Calculated properties

When I₄MgV (#10) is calculated with HSE06+D3, the calculated electronic band gap is 3.47 eV. We ran HSE12 on ordered Cd₀.₂Zn₀.₈S₀.₂Se₀.₈ (#119) and found that its calculated electronic band gap is 2.48 eV. When a (110)-oriented PdY₃Zn₂ surface (#123) (7.5 Å slab) is calculated with hybrid DFT (HSE06), the calculated electronic band gap is 0.00 eV. We ran DFT (r2SCAN) on AcCuOSe (#129) and found that its calculated electronic band gap is 1.75 eV. When the (100) surface of Ti2CuH2 (I4/mmm) (6.2 Å film) is calculated with optB88-vdW, the calculated electronic band gap is 0.00 eV. We ran hybrid DFT (HSE06) on a (001)-oriented HgSiTe₄Tl₂ surface (#121) (7.0 Å slab) and found that its calculated electronic band gap is 0.00 eV. When the (11-20) surface of Rb2LiAlF6 (P-3m1) (8.8 Å film) is calculated with DFT (PBEsol), the calculated electronic band gap is 5.63 eV. When a (100)-oriented IrSi surface (#14) (16.8 Å slab) is calculated with HISS, the calculated electronic band gap is 0.00 eV.